Relaxed structures from a DFT study of Mn on Ga's site in GaAl3P4 (P-43m)

They can include metastable forms and reference structures, such as a clean host or a free molecule. Learned potentials proposed many of the starting structures, and made any amorphous part.

A periodic cell (Al18Ga5MnP24, charge -1, net moment 5 μB), relaxed in HSE06:
48
Lattice="-5.4726 -5.4726 5.4726 -5.4726 5.4726 5.4726 -5.4726 0 -10.9453" pbc="T T T"
P -6.834 1.36 -6.862
Al -8.208 -2.73 -5.455
Ga -5.463 0.005 -5.499
Al -8.205 2.728 -5.502
P -9.534 -4.057 -4.064
P -6.822 -1.351 -4.111
P -9.575 1.376 -4.106
Al -10.925 -2.729 -2.74
Al -5.475 -2.729 -2.731
Al -13.677 -0.025 -2.732
Al -8.211 0.004 -2.747
Al -2.732 0.027 -2.742
Al -10.969 2.727 -2.733
P -6.837 -4.1 -1.355
P -4.087 -1.374 -1.381
P -9.58 -1.348 -1.358
P -12.319 1.359 -1.353
P -6.84 1.376 -1.384
P -9.566 4.094 -1.381
Al -8.207 -2.721 -0.003
Ga -10.955 0.003 0.017
Ga -5.46 0.003 -0.025
Al -8.208 2.737 -0.003
P -9.579 -4.099 1.349
P -4.096 1.359 1.348
P -12.327 -1.374 1.374
P -6.835 -1.346 1.352
P -9.575 1.376 1.378
P -6.848 4.095 1.374
Al -10.941 -2.728 2.725
Al -5.489 -2.73 2.732
Al -13.683 0.027 2.735
Al -8.204 0.004 2.74
Al -2.738 -0.025 2.727
Al -5.447 2.727 2.727
P -6.88 -4.057 4.058
P -9.592 -1.352 4.104
P -4.108 -1.371 4.106
P -6.84 1.375 4.1
P -4.065 4.056 4.061
Al -8.207 -2.73 5.449
Mn -5.472 -5.471 5.47
Ga -10.952 0.005 5.491
Ga -5.471 -0.004 5.469
Al -8.21 2.727 5.496
P -6.835 -1.369 6.832
P -9.58 1.358 6.856
P -6.878 4.055 6.878

A periodic cell (Al18Ga5MnP24, charge +4, net moment 2 μB), relaxed in HSE06:
48
Lattice="-5.4726 -5.4726 5.4726 -5.4726 5.4726 5.4726 -5.4726 0 -10.9453" pbc="T T T"
Mn -5.473 -0.002 -10.941
P -9.569 -1.344 -6.844
P -6.848 1.399 -6.831
Al -8.187 -2.722 -5.525
Ga -5.471 -0.016 -5.462
Al -8.199 2.729 -5.414
P -9.557 -4.096 -4.103
P -6.852 -1.369 -4.104
P -9.573 1.363 -4.102
Al -13.66 0.031 -2.752
Al -10.993 -2.73 -2.74
Al -8.213 -0.014 -2.74
Al -2.759 -0.03 -2.745
Al -10.879 2.737 -2.733
Al -5.454 2.724 -2.726
P -6.843 -4.101 -1.371
P -15.032 -1.369 -1.377
P -9.572 -1.386 -1.385
P -4.132 -1.366 -1.377
P -12.286 1.399 -1.378
P -6.851 1.377 -1.378
P -9.567 4.129 -1.359
Al -8.21 -2.758 -0.005
Ga -10.915 -0.028 0.006
Ga -5.497 -0.019 -0.009
Al -8.204 2.739 -0.003
P -9.576 -4.098 1.368
P -12.283 -1.367 1.374
P -6.848 -1.387 1.373
P -1.393 -1.374 1.374
P -9.564 1.386 1.368
P -4.131 1.402 1.375
P -6.851 4.136 1.352
Al -5.418 -2.729 2.725
Al -13.652 -0.036 2.743
Al -8.205 -0.013 2.725
Al -2.753 0.034 2.746
Al -10.964 2.722 2.724
Al -5.545 2.74 2.729
P -6.848 -4.095 4.095
P -9.551 -1.371 4.097
P -6.846 1.357 4.097
Ga -10.942 -0.026 5.448
Al -8.216 2.724 5.407
Al -8.221 -2.725 5.519
Ga -5.471 0.007 5.469
P -6.846 -1.343 6.838
P -9.566 1.394 6.823

A periodic cell (Al18Ga5MnP24, charge +4, net moment 4 μB), relaxed in HSE06:
48
Lattice="-5.4726 -5.4726 5.4726 -5.4726 5.4726 5.4726 -5.4726 0 -10.9453" pbc="T T T"
Mn -5.475 0.003 -10.936
P -9.562 -1.346 -6.85
P -6.849 1.39 -6.83
Al -8.188 -2.721 -5.527
Ga -5.473 0.005 -5.472
Al -8.2 2.734 -5.431
P -9.553 -4.092 -4.095
P -6.851 -1.373 -4.105
P -9.574 1.364 -4.11
Al -13.661 0.038 -2.754
Al -8.202 -0.008 -2.758
Al -2.748 -0.038 -2.751
Al -10.986 -2.727 -2.739
Al -10.885 2.733 -2.735
P -6.843 -4.103 -1.377
P -9.571 -1.388 -1.381
P -4.13 -1.36 -1.37
P -12.297 1.389 -1.384
P -9.583 4.122 -1.352
P -6.86 1.364 -1.349
Al -8.191 -2.747 -0.014
Ga -10.918 -0.01 -0.022
Ga -5.47 -0.004 0.003
Al -8.21 2.746 -0.004
P -9.576 -4.1 1.379
P -12.297 -1.363 1.37
P -6.851 -1.388 1.388
P -1.394 -1.38 1.383
P -9.585 1.365 1.373
P -4.126 1.395 1.383
P -6.846 4.121 1.352
Al -10.93 -2.738 2.725
Al -5.413 -2.728 2.724
Al -13.659 -0.039 2.748
Al -8.207 -0.013 2.726
Al -2.75 0.046 2.746
Al -10.95 2.735 2.723
Al -5.535 2.737 2.728
P -6.848 -4.094 4.091
P -9.57 -1.387 4.114
P -6.848 1.358 4.103
Ga -10.935 -0.006 5.447
Al -8.221 2.73 5.413
Al -8.213 -2.73 5.517
Ga -5.473 -0.013 5.464
P -6.846 -1.349 6.843
P -9.565 1.38 6.828
P -9.565 -1.368 9.563

A periodic cell (Al18Ga5MnP24, charge +2, net moment 2 μB), relaxed in DD-RSH-CAM:
48
Lattice="-5.4726 -5.4726 5.4726 -5.4726 5.4726 5.4726 -5.4726 0 -10.9453" pbc="T T T"
P -9.571 -1.367 -6.842
P -6.839 1.374 -6.837
Al -8.17 -2.707 -5.512
Ga -5.463 -0.005 -5.464
Al -8.187 2.72 -5.426
P -6.842 -1.369 -4.097
P -9.566 1.357 -4.102
P -9.494 -4.038 -4.033
Al -2.771 -0.039 -2.769
Al -10.981 -2.709 -2.718
Al -8.199 -0.001 -2.737
Al -10.879 2.725 -2.718
Al -5.47 2.729 -2.733
P -6.842 -4.085 -1.372
P -9.56 -1.374 -1.381
P -4.123 -1.368 -1.375
P -12.302 1.378 -1.38
P -6.843 1.374 -1.377
P -9.561 4.109 -1.359
Al -8.207 -2.737 -0.004
Ga -10.923 -0.001 0.001
Ga -5.492 0 -0.007
Al -8.204 2.726 -0.005
P -9.573 -4.086 1.364
P -12.294 -1.369 1.366
P -6.853 -1.377 1.375
P -1.449 -1.446 1.445
P -9.568 1.379 1.368
P -4.112 1.378 1.376
P -6.85 4.112 1.352
Al -5.433 -2.709 2.711
Al -8.214 -0.002 2.727
Al -10.947 2.729 2.724
Al -5.537 2.724 2.712
Al -13.642 -0.039 2.761
Al -2.762 0.042 2.761
P -6.922 -4.038 4.027
P -9.569 -1.372 4.086
P -6.851 1.357 4.097
Al -8.232 2.72 5.417
Mn -5.475 -5.467 5.476
Al -8.241 -2.706 5.506
Ga -10.947 -0.007 5.451
Ga -5.471 0.009 5.469
P -6.845 -1.362 6.84
P -9.579 1.372 6.833
Al -8.181 0.045 8.181
P -9.504 -1.438 9.501

A periodic cell (Al18Ga5MnP24, charge +1, net moment 3 μB), relaxed in DD-RSH-CAM with forces of up to 0.11 eV/Å left:
48
Lattice="-5.4726 -5.4726 5.4726 -5.4726 5.4726 5.4726 -5.4726 0 -10.9453" pbc="T T T"
P -6.827 1.354 -6.859
Al -8.161 -2.709 -5.52
Ga -5.449 -0.009 -5.488
Al -8.165 2.729 -5.482
P -9.472 -4.05 -4.063
P -6.833 -1.364 -4.115
P -9.563 1.395 -4.125
Al -13.634 0.01 -2.77
Al -8.21 0.008 -2.762
Al -10.917 2.755 -2.755
Al -10.962 -2.732 -2.741
Al -2.783 -0.034 -2.747
Al -5.465 2.728 -2.727
P -6.845 -4.094 -1.374
P -14.943 -1.38 -1.417
P -9.555 -1.375 -1.391
P -4.129 -1.389 -1.373
P -12.292 1.377 -1.396
P -6.853 1.364 -1.377
P -9.552 4.098 -1.385
Al -8.21 -2.741 -0.003
Ga -10.925 0.002 -0.009
Ga -5.487 -0.002 0.002
Al -8.203 2.728 -0.002
P -9.574 -4.097 1.368
P -12.286 -1.386 1.363
P -6.86 -1.378 1.385
P -1.473 -1.382 1.418
P -9.558 1.368 1.372
P -4.127 1.379 1.387
P -6.859 4.104 1.381
Al -5.458 -2.736 2.738
Al -13.631 -0.039 2.743
Al -10.952 2.726 2.719
Al -8.204 0.009 2.754
Al -2.783 0.018 2.762
Al -5.49 2.76 2.75
P -6.948 -4.054 4.07
P -9.583 -1.36 4.106
P -4.118 -1.372 4.112
P -6.848 1.396 4.116
Al -8.257 -2.706 5.508
Ga -10.964 -0.006 5.477
Ga -5.471 0.016 5.47
Al -8.249 2.728 5.47
Mn -5.469 5.448 5.465
P -6.826 -1.371 6.824
P -9.588 1.355 6.856

A periodic cell (Al18Ga5MnP24, net moment 4 μB), relaxed in DD-RSH-CAM:
48
Lattice="-5.4726 -5.4726 5.4726 -5.4726 5.4726 5.4726 -5.4726 0 -10.9453" pbc="T T T"
P -6.859 1.375 -6.846
Al -8.203 -2.757 -5.471
Ga -5.488 -0.006 -5.491
Al -8.196 2.766 -5.477
P -6.852 -1.373 -4.107
P -9.571 1.398 -4.115
P -9.502 -4.109 -4.019
Al -13.62 0 -2.787
Al -8.221 0.006 -2.753
Al -2.786 -0.005 -2.793
Al -10.939 -2.748 -2.73
Al -10.931 2.759 -2.734
P -9.568 -1.369 -1.374
P -4.116 -1.367 -1.391
P -12.304 1.377 -1.384
P -6.852 1.367 -1.387
P -9.558 4.101 -1.365
P -6.813 -4.092 -1.346
Al -8.208 -2.735 -0.002
Ga -10.935 0.006 0
Ga -5.482 0.001 -0.008
Al -8.206 2.725 -0.003
P -9.602 -4.093 1.342
P -12.301 -1.366 1.381
P -6.847 -1.372 1.372
P -1.452 -1.361 1.45
P -9.562 1.368 1.38
P -4.116 1.374 1.372
P -6.852 4.102 1.359
Al -5.476 -2.756 2.727
Al -10.94 -2.736 2.738
Al -8.194 0.007 2.747
Al -10.949 2.734 2.727
Al -5.476 2.759 2.725
Al -13.627 -0.004 2.785
Al -2.797 0.011 2.782
P -6.924 -4.11 4.023
P -9.565 -1.37 4.1
P -4.124 -1.401 4.123
P -6.838 1.397 4.106
Al -8.216 -2.752 5.466
Ga -10.925 -0.001 5.484
Ga -5.469 0.01 5.468
Al -8.217 2.765 5.462
P -6.815 -1.398 6.812
P -9.55 1.377 6.843
P -9.497 -1.364 9.493
Mn -10.943 0.001 10.942

A periodic cell (Al18Ga5MnP24, charge -1, net moment 5 μB), relaxed in DD-RSH-CAM:
48
Lattice="-5.4726 -5.4726 5.4726 -5.4726 5.4726 5.4726 -5.4726 0 -10.9453" pbc="T T T"
P -6.834 1.359 -6.867
Al -8.201 -2.723 -5.453
Ga -5.461 0.004 -5.501
Al -8.198 2.721 -5.502
P -6.821 -1.35 -4.106
P -9.572 1.378 -4.103
P -9.515 -4.039 -4.045
Al -10.923 -2.722 -2.733
Al -5.473 -2.728 -2.731
Al -13.671 -0.026 -2.738
Al -8.21 0.005 -2.746
Al -2.738 0.028 -2.75
Al -10.969 2.72 -2.727
P -6.835 -4.094 -1.354
P -4.083 -1.378 -1.385
P -9.575 -1.345 -1.356
P -12.324 1.358 -1.352
P -6.842 1.379 -1.387
P -9.562 4.09 -1.384
Al -8.207 -2.72 -0.002
Ga -10.956 0.003 0.021
Ga -5.459 0.003 -0.029
Al -8.208 2.735 -0.003
P -9.581 -4.094 1.348
P -6.839 -1.344 1.35
P -4.091 1.358 1.346
P -12.331 -1.377 1.378
P -9.573 1.379 1.38
P -6.853 4.09 1.377
Al -10.942 -2.728 2.725
Al -5.492 -2.723 2.726
Al -13.676 0.027 2.743
Al -8.205 0.005 2.739
Al -2.744 -0.027 2.732
Al -5.447 2.721 2.72
P -6.9 -4.038 4.038
P -4.046 4.036 4.043
P -9.594 -1.35 4.099
P -4.109 -1.375 4.107
P -6.843 1.378 4.096
Al -8.214 -2.724 5.447
Mn -5.471 -5.471 5.47
Ga -10.954 0.003 5.494
Ga -5.471 -0.001 5.469
Al -8.217 2.721 5.496
P -6.834 -1.374 6.831
P -9.581 1.358 6.861
P -6.897 4.035 6.897

A periodic cell (Al18Ga5MnP24, charge +4), relaxed in DD-RSH-CAM:
48
Lattice="-5.4726 -5.4726 5.4726 -5.4726 5.4726 5.4726 -5.4726 0 -10.9453" pbc="T T T"
P -6.859 1.409 -6.83
Al -8.21 -2.736 -5.526
Mn -10.945 5.46 -5.471
Ga -5.481 -0.011 -5.44
Al -8.208 2.739 -5.413
P -9.668 -4.184 -4.209
P -6.87 -1.393 -4.099
P -9.568 1.366 -4.103
Al -10.995 -2.748 -2.754
Al -13.67 0.032 -2.742
Al -8.212 -0.012 -2.739
Al -2.73 -0.028 -2.718
Al -10.87 2.747 -2.748
Al -5.461 2.727 -2.726
P -6.859 -4.104 -1.399
P -9.561 -1.412 -1.407
P -4.123 -1.359 -1.369
P -12.297 1.419 -1.399
P -6.857 1.377 -1.375
P -9.576 4.139 -1.365
P -15.129 -1.262 -1.281
Al -8.212 -2.772 -0.007
Ga -10.906 -0.03 -0.025
Ga -5.507 -0.018 0.01
Al -8.208 2.744 -0.003
P -1.3 -1.261 1.276
P -9.559 -4.104 1.4
P -12.292 -1.356 1.364
P -6.854 -1.414 1.398
P -9.561 1.38 1.364
P -4.122 1.414 1.387
P -6.842 4.139 1.357
Al -5.42 -2.749 2.744
Al -13.677 -0.034 2.717
Al -8.21 -0.021 2.726
Al -2.742 0.042 2.737
Al -10.955 2.721 2.724
Al -5.542 2.75 2.739
P -9.541 -1.393 4.097
P -4.087 -1.348 4.086
P -6.845 1.362 4.091
P -6.745 -4.184 4.209
Ga -10.933 -0.016 5.434
Al -8.202 2.735 5.403
Al -8.203 -2.732 5.522
Ga -5.468 0.008 5.469
P -9.552 1.406 6.829
P -6.852 -1.345 6.853

A periodic cell (Al18Ga5MnP24, charge +4, net moment 2 μB), relaxed in DD-RSH-CAM:
48
Lattice="-5.4726 -5.4726 5.4726 -5.4726 5.4726 5.4726 -5.4726 0 -10.9453" pbc="T T T"
P -9.573 -1.355 -6.839
P -6.848 1.396 -6.839
Mn -10.931 -5.459 -5.471
Al -8.168 -2.71 -5.522
Ga -5.471 -0.015 -5.489
Al -8.19 2.723 -5.423
P -6.832 -1.362 -4.092
P -9.569 1.367 -4.103
P -9.484 -4.015 -4.027
Al -13.642 0.03 -2.765
Al -2.768 -0.024 -2.769
Al -10.982 -2.715 -2.72
Al -8.207 -0.019 -2.747
Al -10.887 2.727 -2.731
Al -5.474 2.71 -2.725
P -6.823 -4.09 -1.369
P -9.554 -1.371 -1.371
P -4.113 -1.367 -1.385
P -12.289 1.393 -1.376
P -6.869 1.372 -1.367
P -9.563 4.118 -1.365
Al -8.207 -2.768 -0.011
Ga -10.933 -0.031 0.007
Ga -5.478 -0.029 -0.015
Al -8.215 2.725 0.003
P -9.593 -4.087 1.363
P -12.299 -1.366 1.388
P -6.869 -1.378 1.368
P -1.445 -1.422 1.434
P -9.563 1.373 1.377
P -4.123 1.392 1.363
P -6.86 4.121 1.357
Al -5.429 -2.716 2.717
Al -8.213 -0.022 2.738
Al -10.946 2.717 2.723
Al -5.531 2.726 2.712
Al -13.644 -0.029 2.764
Al -2.766 0.033 2.754
P -6.92 -4.027 4.03
P -9.587 -1.365 4.089
P -6.849 1.37 4.089
Al -8.222 2.718 5.42
Al -8.237 -2.711 5.505
Ga -10.941 -0.021 5.477
Ga -5.474 -0.003 5.465
P -6.838 -1.36 6.832
P -9.569 1.395 6.84
P -9.499 -1.429 9.496

A periodic cell (Al18Ga5MnP24, charge +4, net moment 4 μB), relaxed in DD-RSH-CAM:
48
Lattice="-5.4726 -5.4726 5.4726 -5.4726 5.4726 5.4726 -5.4726 0 -10.9453" pbc="T T T"
P -9.565 -1.355 -6.845
P -6.845 1.386 -6.84
Mn -10.945 -5.464 -5.467
Al -8.175 -2.714 -5.522
Ga -5.47 -0.001 -5.48
Al -8.189 2.723 -5.433
P -6.845 -1.367 -4.097
P -9.571 1.368 -4.108
P -9.488 -4.031 -4.03
Al -13.65 0.031 -2.764
Al -8.204 -0.008 -2.761
Al -2.76 -0.038 -2.766
Al -10.981 -2.715 -2.73
Al -10.885 2.722 -2.724
P -6.839 -4.09 -1.367
P -9.563 -1.374 -1.374
P -4.125 -1.364 -1.377
P -12.302 1.382 -1.38
P -6.863 1.368 -1.357
P -9.575 4.113 -1.355
Al -8.195 -2.742 -0.014
Ga -10.921 -0.011 -0.011
Ga -5.468 -0.007 -0.007
Al -8.209 2.738 -0.006
P -9.582 -4.091 1.369
P -12.304 -1.368 1.38
P -6.86 -1.378 1.386
P -1.448 -1.441 1.44
P -9.583 1.373 1.381
P -4.119 1.39 1.379
P -6.854 4.112 1.355
Al -10.928 -2.739 2.726
Al -5.417 -2.719 2.715
Al -8.206 -0.009 2.733
Al -10.95 2.734 2.726
Al -5.535 2.725 2.717
Al -13.648 -0.036 2.763
Al -2.76 0.039 2.753
P -6.916 -4.033 4.024
P -9.58 -1.376 4.104
P -6.85 1.364 4.102
Al -8.231 2.721 5.415
Al -8.226 -2.718 5.509
Ga -10.941 -0.007 5.456
Ga -5.472 -0.013 5.465
P -6.842 -1.358 6.837
P -9.567 1.377 6.836
P -9.507 -1.432 9.502

A periodic cell (Al18Ga5MnP24, charge +2, atomic moments summing to 2.8 μB), relaxed in HSE06:
48
Lattice="-5.4726 -5.4726 5.4726 -5.4726 5.4726 5.4726 -5.4726 0 -10.9453" pbc="T T T"
P -9.568 -1.36 -6.847
P -6.842 1.376 -6.829
Al -8.178 -2.712 -5.518
Ga -5.466 -0.003 -5.457
Al -8.195 2.73 -5.423
P -9.549 -4.087 -4.086
P -6.846 -1.375 -4.104
P -9.57 1.356 -4.105
Al -2.763 -0.043 -2.761
Al -10.987 -2.714 -2.722
Al -8.199 -0.005 -2.736
Al -10.883 2.733 -2.727
Al -5.466 2.727 -2.733
P -6.847 -4.095 -1.377
P -9.565 -1.38 -1.384
P -4.126 -1.366 -1.371
P -12.297 1.379 -1.381
P -6.84 1.37 -1.373
P -9.569 4.113 -1.356
Al -8.207 -2.741 -0.004
Ga -10.921 -0.003 -0.006
Ga -5.494 -0.001 -0.001
Al -8.204 2.726 -0.005
P -6.843 4.117 1.349
P -9.567 -4.095 1.368
P -12.29 -1.366 1.363
P -6.847 -1.382 1.377
P -1.399 -1.389 1.39
P -9.571 1.373 1.364
P -4.118 1.381 1.377
Al -5.428 -2.715 2.714
Al -8.214 -0.005 2.726
Al -10.949 2.726 2.723
Al -5.535 2.733 2.72
Al -13.651 -0.043 2.753
Al -2.755 0.049 2.754
P -6.866 -4.088 4.08
P -9.564 -1.378 4.094
P -6.847 1.356 4.1
Ga -10.944 -0.006 5.445
Al -8.225 2.728 5.416
Mn -5.477 -5.466 5.478
Al -8.232 -2.713 5.513
Ga -5.471 0.009 5.469
P -6.846 -1.354 6.843
P -9.576 1.372 6.825
Al -8.188 0.052 8.187
P -9.557 -1.378 9.557

A periodic cell (Al18Ga5MnP24, charge +1, atomic moments summing to 3.3 μB), relaxed in HSE06:
48
Lattice="-5.4726 -5.4726 5.4726 -5.4726 5.4726 5.4726 -5.4726 0 -10.9453" pbc="T T T"
P -6.828 1.357 -6.858
Al -8.165 -2.717 -5.518
Ga -5.456 -0.007 -5.482
Al -8.159 2.733 -5.471
P -9.507 -4.106 -4.119
P -6.837 -1.364 -4.116
P -9.565 1.39 -4.13
Al -10.957 -2.748 -2.757
Al -13.631 0.019 -2.768
Al -8.211 0.007 -2.757
Al -10.908 2.771 -2.768
Al -2.784 -0.031 -2.739
Al -5.465 2.726 -2.723
P -6.841 -4.099 -1.374
P -9.559 -1.384 -1.394
P -4.143 -1.38 -1.368
P -14.961 -1.345 -1.377
P -12.284 1.39 -1.406
P -6.849 1.359 -1.368
P -9.555 4.112 -1.38
Al -8.21 -2.746 -0.003
Ga -10.924 0.004 -0.024
Ga -5.489 0.001 0.018
Al -8.204 2.732 -0.002
P -9.577 -4.101 1.368
P -12.272 -1.378 1.359
P -6.856 -1.385 1.387
P -1.451 -1.343 1.376
P -9.562 1.362 1.362
P -4.134 1.391 1.398
P -6.857 4.118 1.378
Al -13.63 -0.036 2.735
Al -8.204 0.008 2.749
Al -10.952 2.724 2.715
Al -5.462 -2.749 2.751
Al -2.784 0.023 2.76
Al -5.502 2.773 2.762
P -6.914 -4.104 4.122
P -9.578 -1.361 4.107
P -4.116 -1.374 4.112
P -6.849 1.391 4.123
Al -8.253 -2.713 5.508
Ga -10.957 -0.005 5.472
Ga -5.471 0.012 5.469
Al -8.254 2.734 5.462
Mn -5.471 5.443 5.464
P -6.826 -1.372 6.825
P -9.587 1.357 6.854

A periodic cell (Al18Ga5MnP24, charge -1, atomic moments summing to 4.4 μB), relaxed in HSE06:
48
Lattice="-5.4726 -5.4726 5.4726 -5.4726 5.4726 5.4726 -5.4726 0 -10.9453" pbc="T T T"
P -6.834 1.359 -6.862
Al -8.207 -2.729 -5.455
Ga -5.463 0.006 -5.498
Al -8.205 2.728 -5.503
P -9.532 -4.057 -4.064
P -6.822 -1.351 -4.111
P -9.575 1.376 -4.106
Al -10.925 -2.73 -2.74
Al -5.474 -2.728 -2.731
Al -13.677 -0.025 -2.733
Al -8.211 0.004 -2.747
Al -2.732 0.027 -2.743
Al -10.969 2.726 -2.733
P -6.836 -4.099 -1.356
P -4.087 -1.373 -1.38
P -9.579 -1.348 -1.358
P -12.319 1.359 -1.353
P -6.841 1.376 -1.384
P -9.567 4.095 -1.381
Al -8.207 -2.721 -0.003
Ga -10.954 0.003 0.017
Ga -5.461 0.004 -0.025
Al -8.208 2.737 -0.003
P -9.579 -4.099 1.35
P -4.096 1.358 1.348
P -12.327 -1.373 1.373
P -6.835 -1.346 1.352
P -9.574 1.376 1.378
P -6.848 4.095 1.374
Al -10.942 -2.728 2.725
Al -5.489 -2.73 2.732
Al -13.683 0.027 2.736
Al -8.204 0.004 2.74
Al -2.738 -0.026 2.727
Al -5.447 2.727 2.727
P -6.882 -4.057 4.057
P -9.592 -1.352 4.105
P -4.108 -1.371 4.106
P -6.841 1.375 4.101
P -4.065 4.056 4.061
Al -8.208 -2.73 5.449
Mn -5.472 -5.47 5.47
Ga -10.952 0.005 5.49
Ga -5.471 -0.003 5.469
Al -8.211 2.727 5.496
P -6.834 -1.37 6.832
P -9.58 1.358 6.855
P -6.879 4.055 6.879

A periodic cell (Al18Ga5MnP24, charge +4), relaxed in HSE06 with forces of up to 0.10 eV/Å left:
48
Lattice="-5.4726 -5.4726 5.4726 -5.4726 5.4726 5.4726 -5.4726 0 -10.9453" pbc="T T T"
P -6.736 -1.252 -9.664
P -6.858 1.402 -6.827
Al -8.2 -2.733 -5.52
Ga -5.484 -0.015 -5.448
Al -8.208 2.736 -5.409
P -9.674 -4.179 -4.213
P -6.856 -1.387 -4.103
P -9.573 1.356 -4.105
Al -10.992 -2.748 -2.75
Al -8.198 -0.034 -2.73
Al -2.75 -0.025 -2.741
Al -10.875 2.724 -2.736
Al -5.474 2.72 -2.737
P -9.564 -1.411 -1.403
P -4.108 -1.344 -1.36
P -12.291 1.396 -1.381
P -6.851 1.379 -1.363
P -9.58 4.142 -1.363
P -15.145 -1.236 -1.253
Al -8.202 -2.775 -0.002
Ga -10.899 -0.021 -0.012
Ga -5.51 -0.037 0.019
Al -8.21 2.733 0.002
P -9.569 -4.1 1.382
P -6.856 -1.41 1.382
P -12.293 -1.347 1.359
P -9.559 1.368 1.37
P -4.127 1.414 1.39
P -6.836 4.153 1.357
Al -5.416 -2.739 2.735
Al -13.688 -0.021 2.71
Al -8.2 -0.016 2.735
Al -2.744 0.039 2.742
Al -10.948 2.724 2.722
Al -5.548 2.741 2.735
P -9.552 -1.391 4.093
P -4.087 -1.355 4.087
P -12.321 1.364 4.063
P -6.84 1.357 4.102
P -6.744 -4.174 4.202
Ga -10.932 -0.007 5.424
Al -8.209 2.724 5.405
Mn -5.486 -5.461 5.471
Al -8.215 -2.738 5.513
Ga -5.469 -0.004 5.463
P -9.56 1.399 6.821
P -6.853 -1.347 6.851
Al -8.197 0.049 8.194

A periodic cell (Al18Ga5MnP24, charge +4, atomic moments summing to 3.8 μB), relaxed in HSE06 with forces of up to 0.13 eV/Å left:
48
Lattice="-5.4726 -5.4726 5.4726 -5.4726 5.4726 5.4726 -5.4726 0 -10.9453" pbc="T T T"
Mn -5.474 0.002 -10.937
P -6.849 1.389 -6.836
Al -8.187 -2.715 -5.531
Ga -5.469 0.002 -5.481
Al -8.199 2.732 -5.436
P -9.565 -4.093 -4.109
P -12.313 -1.352 -4.103
P -6.849 -1.373 -4.104
P -9.578 1.376 -4.107
P -4.106 1.369 -4.094
Al -8.208 -0.009 -2.762
Al -10.981 -2.724 -2.734
Al -2.747 -0.029 -2.746
Al -10.893 2.734 -2.73
P -9.573 -1.384 -1.374
P -4.126 -1.364 -1.375
P -12.303 1.384 -1.382
P -6.864 1.359 -1.357
P -9.575 4.119 -1.361
Al -8.191 -2.751 -0.014
Ga -10.924 -0.011 -0.014
Ga -5.47 -0.004 -0.001
Al -8.205 2.745 -0.005
P -12.302 -1.369 1.375
P -6.852 -1.385 1.381
P -1.387 -1.37 1.373
P -9.576 1.361 1.375
P -4.117 1.387 1.382
P -6.852 4.121 1.364
Al -10.933 -2.743 2.728
Al -5.418 -2.722 2.72
Al -13.658 -0.032 2.742
Al -8.2 -0.013 2.73
Al -10.948 2.732 2.718
Al -5.527 2.734 2.724
Al -2.752 0.038 2.752
P -6.835 -4.096 4.104
P -9.567 -1.385 4.116
P -4.099 -1.348 4.098
P -12.315 1.367 4.097
P -6.848 1.369 4.104
Al -8.225 2.728 5.419
Al -8.214 -2.728 5.52
Ga -10.936 -0.011 5.451
Ga -5.473 -0.002 5.467
P -9.57 1.378 6.834
Al -8.186 0.033 8.186
P -9.573 -1.358 9.569

A periodic cell (Al18Ga5MnP24, charge +1, atomic moments summing to 3.6 μB), relaxed in DD-RSH-CAM with forces of up to 0.13 eV/Å left:
48
Lattice="-5.4726 -5.4726 5.4726 -5.4726 5.4726 5.4726 -5.4726 0 -10.9453" pbc="T T T"
P -9.586 -1.369 -6.825
P -6.84 1.371 -6.843
Al -8.181 -2.724 -5.508
Ga -5.476 0.001 -5.477
Al -8.181 2.738 -5.464
P -9.523 -4.071 -4.071
P -12.296 -1.375 -4.116
P -6.849 -1.373 -4.101
P -9.57 1.388 -4.111
Al -13.624 0.02 -2.781
Al -2.77 -0.037 -2.763
Al -10.965 -2.731 -2.729
Al -8.207 0.013 -2.747
Al -5.465 2.735 -2.723
Al -10.918 2.752 -2.735
P -14.927 -1.396 -1.461
P -6.85 -4.087 -1.377
P -9.56 -1.372 -1.383
P -4.111 -1.384 -1.376
P -12.297 1.377 -1.384
P -6.84 1.368 -1.369
P -9.564 4.101 -1.36
Al -8.206 -2.731 0
Ga -10.942 -0.002 0
Ga -5.469 -0.001 -0.002
Al -8.202 2.727 0.002
P -9.575 -4.091 1.367
P -12.298 -1.379 1.38
P -6.848 -1.37 1.382
P -9.567 1.368 1.371
P -4.108 1.37 1.378
P -6.846 4.099 1.372
P -1.468 -1.382 1.451
Al -5.433 -2.72 2.721
Al -8.198 0.017 2.748
Al -10.946 2.731 2.725
Al -5.474 2.745 2.73
Al -13.659 -0.036 2.751
Al -2.778 0.023 2.779
P -6.942 -4.022 4.032
P -9.574 -1.354 4.101
P -6.835 1.393 4.109
Mn -5.514 5.348 5.386
Al -8.247 -2.702 5.507
Ga -10.957 0.003 5.472
Ga -5.476 0.005 5.476
Al -8.222 2.737 5.467
P -9.573 1.364 6.841

A periodic cell (Al18Ga5MnP24, atomic moments summing to 4.1 μB), relaxed in DD-RSH-CAM with forces of up to 0.11 eV/Å left:
48
Lattice="-5.4726 -5.4726 5.4726 -5.4726 5.4726 5.4726 -5.4726 0 -10.9453" pbc="T T T"
P -6.89 -1.364 -9.508
P -9.584 -1.399 -6.832
P -6.852 1.366 -6.838
Al -8.199 -2.76 -5.474
Ga -5.479 -0.005 -5.479
Al -8.203 2.755 -5.48
P -12.292 -1.397 -4.121
P -6.845 -1.385 -4.099
P -9.567 1.381 -4.111
P -4.124 1.374 -4.127
P -9.51 -4.103 -4.016
Al -13.64 -0.019 -2.767
Al -2.782 -0.012 -2.79
Al -10.942 -2.749 -2.722
Al -8.209 0.001 -2.747
Al -10.92 2.75 -2.734
P -6.834 -4.094 -1.353
P -14.984 -1.369 -1.421
P -9.567 -1.37 -1.374
P -4.101 -1.378 -1.382
P -12.305 1.369 -1.386
P -6.843 1.368 -1.383
P -9.556 4.091 -1.355
Al -8.209 -2.733 0.002
Ga -10.94 -0.001 0.002
Ga -5.476 -0.003 -0.01
Al -8.197 2.722 0.007
P -12.307 -1.375 1.378
P -6.846 -1.362 1.367
P -9.564 1.365 1.381
P -4.108 1.363 1.367
P -6.842 4.094 1.373
Al -10.938 -2.736 2.737
Al -5.474 -2.739 2.714
Al -10.942 2.727 2.739
Al -5.451 2.753 2.736
Al -13.64 -0.018 2.777
Al -8.196 0.006 2.75
Al -2.769 0.007 2.768
P -6.977 -4.039 3.982
P -9.579 -1.359 4.103
P -6.828 1.389 4.104
Mn -5.517 -5.358 5.388
Al -8.233 -2.729 5.469
Ga -10.945 0.003 5.478
Ga -5.469 -0.004 5.47
Al -8.199 2.753 5.468
P -9.554 1.368 6.846
